Calculations on hexagonal Mg1 N3 Ta2 (P6_3/mcm, #193) with r2SCAN yield a critical shear strain γc at peak stress of 18 % and a theoretical shear strength of the (001) planes in the a direction of 28.18 GPa.

With r2SCAN, we obtain for tetragonal La3 N6 Ta2 (I4/mmm, #139) a critical shear strain γc at peak stress of 20 % and a theoretical shear strength of the (001) planes in the a direction of 12.06 GPa.

Calculations on MgCr2B2 (I4/mmm) with r2SCAN yield a critical shear strain γc at peak stress of 20 % and a theoretical shear strength of the (001) planes in the a direction of 15.3 GPa.

Calculations on tetragonal C1 Ga2 Ti6 (P4/mmm, #123) with r2SCAN yield a critical shear strain γc at peak stress of 25 % and a theoretical shear strength of the (001) planes in the a direction of 15.04 GPa.

With r2SCAN, we obtain for hexagonal Al1 C2 Nb3 (P6_3/mmc, #194) a critical shear strain γc at peak stress of 12 % and a theoretical shear strength of the (001) planes in the a direction of 14.63 GPa.

With r2SCAN, we obtain for hexagonal Al3 C5 Zr3 (P6_3/mmc, #194) a critical shear strain γc at peak stress of 18 % and a theoretical shear strength of the (001) planes in the a direction of 24.6 GPa.

With r2SCAN, we obtain for hexagonal B3 Ir2 (P6_3/mmc, #194) a critical shear strain γc at peak stress of 20 % and a theoretical shear strength of the (001) planes in the a direction of 17.1 GPa.

Calculations on HfV2B2 (I4/mmm) with r2SCAN yield a critical shear strain γc at peak stress of 25 % and a theoretical shear strength of the (001) planes in the a direction of 30.5 GPa.

Calculations on YTaC2 (R-3m) with r2SCAN yield a critical shear strain γc at peak stress of 20 % and a theoretical shear strength of the (001) planes in the a direction of 24.2 GPa.

With r2SCAN, we obtain for tetragonal Ce1 Co1 Si3 (I4mm, #107) a critical shear strain γc at peak stress of 28 % and a theoretical shear strength of the (001) planes in the a direction of 15.43 GPa.

Calculations on LiCo4B4 (P42/n) with r2SCAN yield a critical shear strain γc at peak stress of 20 % and a theoretical shear strength of the (001) planes in the a direction of 14.2 GPa.